First-principles data

r2SCAN run on ScPt2Cd (I-4m2), at the lattice parameters of ScPt2In finished: density of states within about 0.2 eV of the Fermi energy = 0.366 states/eV per atom, average Fermi velocity = 5.784 10⁵ m/s, orientationally averaged unscreened plasma frequency = 4.652 eV, Drude ħω_p (ab-plane component) = 4.731 eV, c-axis Drude plasma frequency = 4.488 eV, (ρλ)_avg over directions = 15.13 10⁻¹⁶ Ω m²
WC run on MgYAlGe2 (P3m1) finished: cell volume per atom = 21.3 Å³ per atom
r²SCAN+D3(BJ) run on LaLuTa2O8 (C2) finished: formation energy = -3.52 eV per atom
r²SCAN+D4 run on CdZn3Se3Te (P3m1), uniaxial strain ∥ [11-20]: +1.5% finished: calculated band gap = 0.24 eV
PBEsol+SOC run on AlB2-type MnB2 (P6/mmm), [0001], [11-20] shear strain component = +3.38% finished: magnetic moment = 0.00 μB/atom [measured: unstrained MnB2 (AlB2 type, P6/mmm): saturation moment per atom 0.0833 μB (bulk magnetic measurements)]
mBEEF run on NbCo2Cu (Fm-3m), +0.75% biaxial strain in the (001) plane finished: density of states within about 0.2 eV of the Fermi energy = 0.330 states/eV per atom, average Fermi velocity = 3.204 10⁵ m/s, energy difference ΔE with respect to the unstrained lattice = 0.548 meV atom⁻¹, mean biaxial stress (tension positive) = 1.149 GPa
rev-vdW-DF2 run on rock-salt ScS (remark: without LO-TO splitting) finished: highest optical phonon frequency at Γ = 320 1/cm
HSE06 run on Mg2Y3Sn (P-3m1) finished: calculated band gap = 0.00 eV
PBEsol run on zinc-blende BeS, uniaxial strain ∥ [110]: +2% (remark: without LO-TO splitting) finished: highest optical phonon frequency at Γ = 573 1/cm
rVV10 run on Bi2As2STe5 (R3m) finished: calculated band gap = 0.18 eV
LDA run on La2O3 (R-3) finished: relative energy E_rel (reference: P-3m1 structure) = 124.5 meV atom⁻¹
TM run on ordered Mg0.8Cd0.2Se (R3m) finished: formation energy = -1.10 eV per atom
N12-SX run on SnZnSe2 (R3m), P = 1 GPa finished: calculated band gap = 1.00 eV
PBEsol run on TiMo2Si2C5 (R3m), -2% biaxial strain in the (0001) plane (remark: without LO-TO splitting) finished: highest optical phonon frequency at Γ = 800 1/cm
PET-MAD-S 1.6 (machine-learned potential) run on CsK2Na2H5 (C2/m) finished: shear modulus (VRH average) = 8.33 GPa, polycrystalline Young's modulus (Hill) = 20.16 GPa, highest zone-center phonon frequency of the computed cell = 805.4 1/cm, E_mix (ref. CsK4H5 and CsNa4H5, both C2/m) = 23.40 meV atom⁻¹, Poisson's ratio (Voigt–Reuss–Hill average) = 0.210, isotropic aggregate VP = 3.351 km s⁻¹
rVV10 run on SrAgPd2Ga (I-4m2) finished: calculated band gap = 0.00 eV
sX-LDA run on H4SnNI3 (R3) finished: calculated band gap = 1.16 eV
PBEsol+D3(BJ) run on Au2ZnSiTe4 (I-4) finished: cell volume per atom = 27.6 Å³ per atom
BEEF-vdW run on BaPdZn2In (Imm2), P = 2 GPa finished: density of states within about 0.2 eV of the Fermi energy = 0.580 states/eV per atom
PET-OMAD-S (machine-learned potential) run on SrSnN (P4/nmm) finished: formation energy = -0.58 eV per atom
N12 run on V5Cr (Cmmm) finished: cell volume per atom = 12.6 Å³ per atom
SevenNet-0 (machine-learned potential) run on Ag4CuIn (P3m1) finished: formation energy = 0.07 eV per atom
HSE06 run on CaSnO3 (Imma) (remark: doubtful: it includes the strain energy of another functional's geometry) finished: formation energy = -2.31 eV per atom
optB88-vdW run on HfZrMoCu (F-43m), at the lattice parameters of HfZrMoIr finished: density of states within about 0.2 eV of the Fermi energy = 0.708 states/eV per atom, average Fermi velocity = 4.203 10⁵ m/s